4H-silicon carbide, N at an interstitial site (N_i), 4H host, defect of charge +1 at the C site having 4 Si atoms between 1.88 and 1.90 Å away; r²SCAN; q_Bader(C) for one atom 1.3 Å from the defect center -0.57 e; q_Bader(Si) for one atom 1.7 Å from the defect center 2.81 e; q_Bader(Si) for one atom 1.8 Å from the defect center 2.81 e; q_Bader(C) for one atom 2.6 Å from the defect center -2.72 e; average Bader charge of 2 Si atoms 2.6 Å from the defect center 2.75 e; average Bader charge of 2 C atoms 2.7 Å from the defect center -2.73 e
pristine Mo(110), C atom (in C2H5; bonded to 3 H and C, and to Mo of the surface) of reacted EtI (split into C2H5 (on Mo) and I (on Mo)), surface coverage 0.89 nm⁻²; r²SCAN on r²SCAN+rVV10 geometries (remark: other products may be lower); initial-state Bader charge of C (no core hole) -0.07 e; Bader charge on core-ionised C, counting the hole's positive charge -1.11 e; change in adsorbate Bader electron population from the ground state to the core-hole state (overestimates electron transfer) 0.58
InGaZnO4 (amorphous, bare surface), C atom (bonded to H, 2 C and Ru; one of 10 alike) of intact adsorbed RuCp2, surface coverage 0.86 nm⁻²; r²SCAN on r²SCAN+rVV10 geometries (remark: one small patch, and a learned potential made the glass; a bond of the surface opens); initial-state Bader charge of C (no core hole) -0.10 e; Bader charge on core-ionised C, counting the hole's positive charge -1.23 e; change in adsorbate Bader electron population from the ground state to the core-hole state (overestimates electron transfer) 0.15; initial-state C 1s CLS range over like atoms (max − min) 0.36 eV
gaseous dimethyl ether (Me2O), C atom (bonded to 3 H and O; one of 2 alike), molecule in vacuo; r²SCAN on r²SCAN+rVV10 geometries; initial-state Bader charge of C (no core hole) 0.57 e; Bader charge on core-ionised C, counting the hole's positive charge -0.56 e
pristine Cu(111), C atom (in C4H13AlN; bonded to 3 H and N; one of 2 alike) of reacted AlH3(NEtMe2) (split into C4H13AlN (on Cu) and H (on Cu)), surface coverage 1.14 nm⁻²; r²SCAN on r²SCAN+rVV10 geometries (remark: other products may be lower); initial-state Bader charge of C (no core hole) 0.30 e; initial-state C 1s CLS range over like atoms (max − min) 0.15 eV
bare TiN(100), C atom (bonded to N and 2 C; 3.3 Å above the adsorbate-free surface's top heavy atom) of intact adsorbed benzotriazole, coverage 0.86 per nm²; r²SCAN on r²SCAN+rVV10 geometries; initial-state Bader charge of C (no core hole) 0.39 e; Bader charge on core-ionised C, counting the hole's positive charge -0.82 e; change in adsorbate Bader electron population from the ground state to the core-hole state (overestimates electron transfer) 0.90
Ir(111)-(2×2)-O (θ = 1/4, fcc sites), C atom (bonded to 3 H and Si; C-Si 1.86 Å; one of 3 alike) of intact adsorbed SiMe4, surface coverage 0.98 nm⁻²; r²SCAN on r²SCAN+rVV10 geometries; initial-state Bader charge of C (no core hole) -0.73 e; initial-state C 1s CLS range over like atoms (max − min) 0.16 eV
gaseous trimethyl(methylcyclopentadienyl)platinum (Pt(MeCp)Me3), C atom (bonded to H, 2 C and Pt; C-C 1.43 Å, C-Pt 2.33 Å; one of 2 alike), molecule in vacuo; r²SCAN on r²SCAN+rVV10 geometries; initial-state Bader charge of C (no core hole) -0.12 e; Bader charge on core-ionised C, counting the hole's positive charge -1.24 e
bare α-Al2O3(0001), C atom (bonded to 2 F and 2 C; one of 4 alike) of intact adsorbed octafluorocyclobutane, coverage 0.73 per nm²; r²SCAN on r²SCAN+rVV10 geometries (remark: less sure, as electrons probably drifted into a level that the hole pulls down); Bader charge on core-ionised C, counting the hole's positive charge 0.42 e; change in adsorbate Bader electron population from the ground state to the core-hole state (overestimates electron transfer) 0.09
α-cristobalite SiO2(101) surface with 4.9 single silanol groups per nm², C atom (in C2H8AlHfO3; bonded to 3 H and Al; one of 2 alike) of the adsorbed product of the step Hf-O-H* + AlMe3 → Hf-O-AlMe2* + CH4 (earlier: HfCl4 binds at O-H and loses Cl as HCl, then H2O replaces the grafted group's Cl with OH, releasing HCl (three times)), surface coverage 0.61 nm⁻²; r²SCAN on r²SCAN+rVV10 geometries (remark: the product may have lower forms); initial-state Bader charge of C (no core hole) -0.66 e; Bader charge on core-ionised C, counting the hole's positive charge -1.33 e; change in adsorbate Bader electron population from the ground state to the core-hole state (overestimates electron transfer) 0.09; initial-state C 1s CLS range over like atoms (max − min) 0.22 eV
hydroxylated monoclinic HfO2(-111), with 2.3 terminal OH and 2.3 bridging OH per nm², C atom (in C7H9Ru; bonded to 2 H and 2 C) of the adsorbed product of the step O-H* + Ru(EtCp)2 → O-Ru(EtCp)* + EtCpH, coverage 0.76 per nm²; r²SCAN on r²SCAN+rVV10 geometries (remark: the product may have lower forms); initial-state Bader charge of C (no core hole) 0.05 e; Bader charge on core-ionised C, counting the hole's positive charge -1.07 e; change in adsorbate Bader electron population from the ground state to the core-hole state (overestimates electron transfer) 0.17
pristine Ru(0001), C atom (bonded to 2 H, N and C; C-N 1.45 Å, C-C 1.53 Å) of intact adsorbed Hf(NEtMe)4, surface coverage 0.63 nm⁻²; r²SCAN on r²SCAN+rVV10 geometries; initial-state Bader charge of C (no core hole) 0.45 e
bare, unpassivated (110) RuAl, C atom (bonded to 3 H and Al) of intact adsorbed AlMe3, surface coverage 1.00 nm⁻²; r²SCAN on r²SCAN+rVV10 geometries; initial-state Bader charge of C (no core hole) -0.72 e; Bader charge on core-ionised C, counting the hole's positive charge -1.37 e; change in adsorbate Bader electron population from the ground state to the core-hole state (overestimates electron transfer) 0.56
gaseous 2-dimethylaminoethanol (Hdmae), C atom (bonded to 2 H, N and C), molecule in vacuo; r²SCAN on r²SCAN+rVV10 geometries; initial-state Bader charge of C (no core hole) 0.38 e; Bader charge on core-ionised C, counting the hole's positive charge -0.75 e
gaseous diethyl ether (Et2O), C atom (bonded to 2 H, O and C; one of 2 alike), molecule in vacuo; r²SCAN on r²SCAN+rVV10 geometries; initial-state Bader charge of C (no core hole) 0.52 e; Bader charge on core-ionised C, counting the hole's positive charge -0.58 e
β-gallium(III) oxide (C2/m), H–C complex (H_i–C_O), charge +3, on the O site with 3 Ga at 1.84 to 1.94 Å, atom: C with 1 H at 1.09 Å, 2 O at 1.46 Å and 1 Ga at 2.00 Å, part of the defect; r²SCAN; ground-state partial charge on carbon from Bader analysis 0.54 e